First-principles data

Task: estimate the DFT-r2SCAN result for LiSTl (space group P4/nmm).
Answer: bulk modulus 22 GPa

Q: What does DFT-r2SCAN give for CNZr2 (space group P4/mmm)?
A: The r2SCAN resistivity of a square wire of width 8 nm at 300 K is 20.2 uOhm cm.

Task: estimate the r2SCAN+rVV10 result for CsCuGd2S4 (space group Cmcm).
Answer: atomic volume 24.4 A^3/atom

Task: estimate the r2SCAN+U result for RbCrTiV2O8 (space group Cm) (remark: the magnetic order is undecided).
Answer: maximum atomic magnetic moment μ_max 2.39 μ_B, magnetization 0.39 T and energy by which FM order is favored over the best competing order 0.0 meV per magnetic atom

Task: estimate the DFT-HSE06 result for As2Ga4Se3Si2Te (space group P3m1).
Answer: computed energy gap 1.04 eV

Q: What does r2SCAN+rVV10 give for S5SbSe (space group P1)?
A: The G is 5 GPa and the modulus of elasticity in tension is 12 GPa.

Q: What does DFT (HSE06) give for double perovskite MnNiO6Tl2 (start: HSE06)?
A: The HSE06 starting-point band gap for G0W0 is 1.52 eV.

Q: What does DFT-r2SCAN give for As2CoNiScZr (space group R3m)?
A: The G is 82 GPa and the modulus of elasticity in tension is 207 GPa.